According to GGA-PBEsol, a neutral Zr vacancy in ZrCoPt2 (I4/mmm) (36-atom cell) has an electronic DOS in a window of about ±0.4 eV centered on the Fermi energy of 0.824 states/eV per atom, a degree of spin polarisation around EF of -50.45 %, a net spin magnetization integrated over the cell of 13.86 Bohr magnetons and a largest on-site spin moment of 1.622 Bohr magnetons.
According to PBEsol+SOC, hexagonal Mg-Mn compound Mg15Mn (P-6m2) has an electronic DOS in a window of about ±0.4 eV centered on the Fermi energy of 0.452 states/eV per atom, a largest on-site spin moment of 3.684 Bohr magnetons and a largest absolute orbital contribution to an atom's magnetic moment of 0.025 Bohr magnetons.
According to HSE12s, a Zr_Ti center (next to 2 Ge, 2 Mo, 3 Si and 4 Ti) in monoclinic Ti5Mo5Ge3Si3 (Cm) (sublattice concentration 1/10) has an electronic DOS in a window of about ±0.4 eV centered on the Fermi energy of 0.407 states/eV per atom.
At the rev-vdW-DF2 level, rhombohedral Bi4SeS2 (R-3m) shows an electronic DOS in a window of about ±0.4 eV centered on the Fermi energy of 0.210 states/eV per atom.